Computed values

monoclinic As2BaGe in C2/c, monoclinic by HSE06+D3 => calculated lowest direct bandgap 1.15 eV, calculated electronic band gap Eg with SOC included 1.05 eV, crystallographic density Dx 5.54 g/cm³, energy relative to competing phases 21 meV atom⁻¹